Calculated properties

compound	symmetry	case	theory	remark	result
gaseous LaBr	-	name: lanthanum monobromide	B2GP-PLYP-D3(BJ)//ωB97X-D3(BJ)	not checked against measurements; spin-contaminated	vertical photodetachment energy of the anion 0.96 eV
clean Rh(111)	-	N atom (bonded to 2 C and Si, and to Rh of the surface; one of 2 alike) of intact adsorbed SiH(NMe2)3, areal coverage of 1.01 per square nanometer	r2SCAN on r2SCAN+rVV10 geometries	partly dissociated, with a bond stretched by over 18%; at best metastable, as a reacted form is lower	initial-state Bader charge of N (no core hole) -1.24 e; QTAIM charge of N in the presence of the core hole, including the hole's charge -1.21 e; adsorbate Bader electron gain in the core-hole state (overstates charge transfer) 0.73
B–F bond cleavage in [BF3-F]⁻ by OH⁻ in aqueous solution	-	with 3 extra water molecules treated explicitly, 1 mol L⁻¹ etchant, direct pathway involving no adduct	r2SCAN-D4/SMD//B3LYP-D4	this method missed its lab check; continuum solvation is poor at so high a charge	reactant-complex free energy at 25 °C, referenced to the free reactants 31.1 kJ/mol; ΔG(separated reactants → TS, 25 °C) for concerted B–O formation, B–F cleavage and H transfer 182.4 kJ/mol; relative free energy of the product complex (PC) at 25 °C, with the sum of the isolated reactants set to zero -9.6 kJ/mol
gas-phase dissociation Te(SMe)2⁺ → Te(SMe)⁺ + SMe	-	-	ωB97M-V//ωB97X-D3(BJ)	not checked against measurements; a ground state's spin is unsure	fragmentation energy at 0 K 2.40 eV
the transition state of the gas-phase silylation TaF5 + Si2Cl6 → Ta(SiCl3)F4 + SiCl3F	-	singlet path	ωB97X-D3(BJ)	-	bond-forming Si···F distance 1.71 angstrom; MBO(Si···F) for the bond being formed 0.77
Al2SiO5 glass	-	reaction Si-O + H2O → Si-OH + H-O of one molecule with one Si-O bond, one 1.6 Å bond taken as typical, in a 137° Si–O–Si linkage with 4 O on the attacked Si and 2 Si on the leaving-group O, on reaching the transition state	r2SCAN+rVV10	a learned potential made the glass; other bonds change too; the attacked bond doesn't fully break; a higher saddle may lie on the way	interatomic distance from the attacked Si center to the leaving-group O 1.75 angstrom; separation between the Si under attack and the incoming molecule's O 2.20 angstrom; distance of the transferred hydrogen atom from the molecule's oxygen atom 2.10 angstrom; interatomic distance between the departing O and the migrating H 0.98 angstrom
amorphous Al2O3 surface with an OH density of 7.2 nm⁻²	-	reaction C2H5S* + H* → EtSH at a full inhibitor layer of ethanethiol (bound by EtSH + OH* → C2H5S* + H2O; 4.5 per nm²), surface cell area 1.11 nm²	rev-vdW-DF2//r2SCAN+rVV10	r2SCAN+rVV10 missed its lab check on layers' densities and losses; an unconfirmed saddle; one patch of a glass that a learned potential made; the slab has a lower form	activation barrier 0.85 eV
aluminum antimonide (AlSb)	-	Ti substituting for Al (Ti_{Al})	r2SCAN+rVV10	the spin is unsure	N_unpaired (q = +1) 0.0; N_unpaired (q = 0) 1; N_unpaired (q = -1) 2; Ti site-projected magnetic moment inside the PAW augmentation sphere, defect charge 0 0.95 μB; Ti site-projected magnetic moment inside the PAW augmentation sphere, defect charge -1 1.50 μB
aqueous conversion of [Ga(NH3)3(OH)(H2O)2]²⁺ (octahedral, singlet) to [Ga(NH3)3(OH)]²⁺ (tetrahedral, singlet)	-	equation balanced using liquid H2O	ωB97M-V/SMD//B3LYP-D4 with 12 explicit outer waters and a learned potential's vibrations	not checked against measurements; unsure by about 10 kJ/mol	standard Gibbs energy change (ΔG°, 25 °C) 50.0 kJ/mol
aluminum (Al)	Fm-3m, no. 225	densely packed, square-faceted A step on the (111) facet, vicinal model: unreconstructed (223), single-height steps, terrace width = 11.5 Å	RPBE on rescaled PBEsol geometries	such dipoles came out smaller than the few measured ones	step-edge dipole p_step per unit cell along the step (positive if the work function drops) -0.073 D
Pt(111)/wz-Al0.67Sc0.33N(0001)/Pt(111) heterostructure under short-circuit conditions	-	sharp-interface monodomain model, 10 cation planes, ordered supercell with zigzag minority-cation chains, Pt (fcc, Fm-3m) strained to the film's in-plane cell	r2SCAN+rVV10	this method missed its lab check; includes any change in the interface's bonding	n-type SBH difference between polarization states (away from minus toward the electrode) -0.32 eV; switching-induced shift of the electron injection barrier, extrapolated to a thick film (P away from minus toward the electrode) -0.31 eV; effective electrode screening length (λ_eff) -0.013 angstrom
solid Ti2(C6H15NSi)2(NMe2)4 (C6H15NSi has SMILES CC[Si]([N-2])(CC)CC)	-	P21/c molecular crystal with 2 formula units in the primitive unit cell	PBE0-D4//rev-vdW-DF2	the same calculation in rev-vdW-DF2 missed its lab check on differences between like compounds; melting and decomposition are ignored; this method overstates metal-organics' vapor pressures, on average over tenfold	vapour pressure at 25 °C expressed as log₁₀(p/Pa) -3.7; vapour pressure at 200 °C expressed as log₁₀(p/Pa) 4.0; vapour pressure at 250 °C expressed as log₁₀(p/Pa) 5.2; vapour pressure at 300 °C expressed as log₁₀(p/Pa) 6.2; T_subl at p_sat = 1 Torr 413 K
HCOOH adsorbed on Mo(110) precovered with 8.0 Cl per nm²	-	1.12 nm² cell	rev-vdW-DF2	-	net QTAIM charge on the adsorbate -0.94 e; change in surface work function after adsorption -0.12 eV; upper end of the adsorbate's harmonic vibrational spectrum 3421 cm^-1
aqueous cleavage of the Si-Si bond of SiH-Si across the dimer of a nine-atom cage cut from Si(100) and capped with H (a cluster model of silicon) by F⁻	-	1 M etchant, 3 more waters treated explicitly, associative channel	PBE0-D3(BJ)/SMD//B3LYP-D4	this method missed its lab check	relative free energy of the product complex (PC) at 25 °C, with the sum of the isolated reactants set to zero 4.5 kJ/mol
Pca2_1 ZrO2 (011) slab in vacuum (8 cation layers)	-	polar axis along c, 3 H2O adsorbed on each surface per 38 Å² cell	PBEsol on r2SCAN+rVV10 geometries	not checked against measurements; sensitive to the arrangement of H	E_vac at the face with positive polarisation charge referenced to E_vac at the face with negative polarisation charge -1.85 eV
amorphous In-Ga-Zn oxide (In:Ga:Zn = 1:2:1)	-	O atom (bonded to 1 In, 2 Ga and 1 Zn; 3.17 Å from the defect) at an O vacancy holding one H (charge +1; as H on metal; the missing O was bonded to 3 Ga; nearest metals Ga at 1.9 Å, Ga at 2.3 Å, Ga at 2.3 Å, Zn at 2.5 Å and Ga at 3.4 Å)	r2SCAN meta-GGA	not checked against measurements; a learned potential made the glass; without the cell's charged background, about 0.2 eV higher per unit of positive charge; with the core hole its sign may differ	initial-state O 1s core-level binding energy shift relative to the O average in the defect-free film 0.09 eV; initial-state contribution to the O 1s binding energy shift, referenced to the same atom with no defect present -0.03 eV